First-principles data

[HSE06] double perovskite strontium aluminum tantalate (space group Fm-3m): net magnetic moment μ = 0.0 μB per atom
[r2SCAN] Cu7Ag (space group P4/mmm): net magnetic moment μ = 0.0 μB per atom
[r2SCAN] Nd2CuGe3 (space group Fmmm) (remark: 4f moments left out): net magnetic moment μ = 0.0 μB per atom
[rev-vdW-DF2] Ge3TeSe2 (space group P-3m1): net magnetic moment μ = 0.0 μB per atom
[r2SCAN] LaZrIr (space group P4/nmm): net magnetic moment μ = 0.0 μB per atom
[r2SCAN] Gd2S3-type scandium oxide (space group Pnma): net magnetic moment μ = 0.0 μB per atom
[r2SCAN] Zr2TcFe3 (space group P63/mmc): net magnetic moment μ = 0.0 μB per atom
[r2SCAN] Y3CBi (space group Cmmm): net magnetic moment μ = 0.0 μB per atom
[r2SCAN] CdBiSb (space group P1): net magnetic moment μ = 0.0 μB per atom
[HSE06] zincblende aluminum antimonide: net magnetic moment μ = 0.0 μB per atom
[r2SCAN] Sc15RhMo8O48 (space group Fmm2): net magnetic moment μ = 0.0 μB per atom
[r2SCAN] EuGd2BeO5 (space group Pnma) (remark: the magnetic order is undecided): net magnetic moment μ = 0.8 μB per atom
[r2SCAN] Ba2PbB6O12 (space group R-3): net magnetic moment μ = 0.0 μB per atom
[r2SCAN] Mo3S3Cl (space group R-3): net magnetic moment μ = 0.0 μB per atom
[HSE06] Mn2Mo3O8 (space group P63mc): net magnetic moment μ = 0.0 μB per atom
[r2SCAN+rVV10] Hf2Bi (space group C2/m): net magnetic moment μ = 0.0 μB per atom